At the scalar-relativistic ωB97M-V level, an isolated pair of neutral Si and Cd atoms (lowest electronic state found, relative to the separate atoms) (remark: not checked against measurements) shows a potential energy of interaction with the atoms 1.8 Å apart of 3.442 eV, a potential energy of interaction with the atoms 2 Å apart of 0.958 eV, a potential energy of interaction with the atoms 2.2 Å apart of -0.146 eV and a potential energy of interaction with the atoms 2.4 Å apart of -0.559 eV.

According to scalar-relativistic CCSD(T), a neutral Se atom interacting with a neutral Ru atom in vacuum (lowest state found, referenced to the free atoms) (remark: not checked against measurements) has a potential energy of interaction with the atoms 0.45 Å apart of 3148.8 eV, a potential energy of interaction with the atoms 0.5 Å apart of 2244.7 eV, a potential energy of interaction with the atoms 0.6 Å apart of 1197.9 eV, a potential energy of interaction with the atoms 0.7 Å apart of 698.0 eV, a potential energy of interaction with the atoms 0.8 Å apart of 430.7 eV and a potential energy of interaction with the atoms 0.9 Å apart of 271.7 eV.

At the scalar-relativistic Hartree-Fock level, an isolated pair of neutral Ti and I atoms (lowest electronic state found, relative to the separate atoms) (remark: not checked against measurements) shows a potential energy of interaction with the atoms 2 Å apart of 2.697 eV, a potential energy of interaction with the atoms 2.2 Å apart of -0.414 eV and a potential energy of interaction with the atoms 2.4 Å apart of -1.945 eV.

At the scalar-relativistic LDA level, a neutral Sn atom interacting with a neutral Tl atom in vacuum (lowest state found, referenced to the free atoms) (remark: not checked against measurements) shows a potential energy of interaction with the atoms 0.4 Å apart of 8753.1 eV, a potential energy of interaction with the atoms 0.45 Å apart of 6124.5 eV, a potential energy of interaction with the atoms 0.5 Å apart of 4439.0 eV, a potential energy of interaction with the atoms 0.6 Å apart of 2497.1 eV, a potential energy of interaction with the atoms 0.7 Å apart of 1446.2 eV and a potential energy of interaction with the atoms 0.8 Å apart of 864.3 eV.

At the scalar-relativistic LDA level, a neutral C atom interacting with a neutral Ni atom in vacuum (lowest state found, referenced to the free atoms) (remark: not checked against measurements) shows a potential energy of interaction with the atoms 0.1 Å apart of 11820.7 eV, a potential energy of interaction with the atoms 0.125 Å apart of 8214.1 eV, a potential energy of interaction with the atoms 0.15 Å apart of 5958.4 eV, a potential energy of interaction with the atoms 0.2 Å apart of 3384.6 eV, a potential energy of interaction with the atoms 0.25 Å apart of 2076.8 eV and a potential energy of interaction with the atoms 0.3 Å apart of 1361.1 eV.

At the scalar-relativistic LDA level, a neutral Na atom interacting with a neutral Bi atom in vacuum (lowest state found, referenced to the free atoms) (remark: not checked against measurements) shows a potential energy of interaction with the atoms 0.25 Å apart of 8696.8 eV, a potential energy of interaction with the atoms 0.3 Å apart of 5598.7 eV, a potential energy of interaction with the atoms 0.35 Å apart of 3786.0 eV, a potential energy of interaction with the atoms 0.4 Å apart of 2655.2 eV, a potential energy of interaction with the atoms 0.45 Å apart of 1905.1 eV and a potential energy of interaction with the atoms 0.5 Å apart of 1389.9 eV.

According to scalar-relativistic CCSD(T), a neutral F atom interacting with a neutral W atom in vacuum (lowest state found, referenced to the free atoms) (remark: not checked against measurements; lacks spin-orbit coupling, which matters here) has a potential energy of interaction with the atoms 0.8 Å apart of 162.9 eV, a potential energy of interaction with the atoms 0.9 Å apart of 94.51 eV, a potential energy of interaction with the atoms 1 Å apart of 54.73 eV, a potential energy of interaction with the atoms 1.1 Å apart of 30.76 eV, a potential energy of interaction with the atoms 1.2 Å apart of 15.95 eV and a potential energy of interaction with the atoms 1.3 Å apart of 6.840 eV.

According to scalar-relativistic PBE0, a neutral Al atom interacting with a neutral Br atom in vacuum (lowest state found, referenced to the free atoms) (remark: not checked against measurements) has a potential energy of interaction with the atoms 0.2 Å apart of 8656.9 eV, a potential energy of interaction with the atoms 0.25 Å apart of 5416.2 eV, a potential energy of interaction with the atoms 0.3 Å apart of 3531.5 eV, a potential energy of interaction with the atoms 0.35 Å apart of 2396.7 eV, a potential energy of interaction with the atoms 0.4 Å apart of 1694.9 eV and a potential energy of interaction with the atoms 0.45 Å apart of 1244.0 eV.

According to scalar-relativistic ωB97M-V, a neutral Ti atom interacting with a neutral Sn atom in vacuum (lowest state found, referenced to the free atoms) (remark: not checked against measurements) has a potential energy of interaction with the atoms 1.2 Å apart of 72.27 eV, a potential energy of interaction with the atoms 1.3 Å apart of 48.34 eV, a potential energy of interaction with the atoms 1.4 Å apart of 32.38 eV, a potential energy of interaction with the atoms 1.5 Å apart of 21.42 eV, a potential energy of interaction with the atoms 1.6 Å apart of 14.16 eV and a potential energy of interaction with the atoms 1.8 Å apart of 5.943 eV.

According to scalar-relativistic MP2, an isolated pair of neutral B and Si atoms (lowest electronic state found, relative to the separate atoms) (remark: not checked against measurements) has a potential energy of interaction with the atoms 0.7 Å apart of 78.32 eV, a potential energy of interaction with the atoms 0.8 Å apart of 51.27 eV, a potential energy of interaction with the atoms 0.9 Å apart of 34.45 eV, a potential energy of interaction with the atoms 1 Å apart of 22.94 eV, a potential energy of interaction with the atoms 1.1 Å apart of 14.70 eV and a potential energy of interaction with the atoms 1.2 Å apart of 8.887 eV.

At the scalar-relativistic Hartree-Fock level, an isolated pair of neutral B and La atoms (lowest electronic state found, relative to the separate atoms) (remark: not checked against measurements) shows a potential energy of interaction with the atoms 1.6 Å apart of 4.133 eV, a potential energy of interaction with the atoms 1.8 Å apart of 1.175 eV and a potential energy of interaction with the atoms 2 Å apart of -0.767 eV.

At the scalar-relativistic ωB97M-V level, an isolated pair of neutral Sc and Zn atoms (lowest electronic state found, relative to the separate atoms) (remark: not checked against measurements) shows a potential energy of interaction with the atoms 1.8 Å apart of 4.681 eV, a potential energy of interaction with the atoms 2 Å apart of 2.463 eV, a potential energy of interaction with the atoms 2.2 Å apart of 1.363 eV, a potential energy of interaction with the atoms 2.4 Å apart of 0.833 eV and a potential energy of interaction with the atoms 2.6 Å apart of 0.398 eV.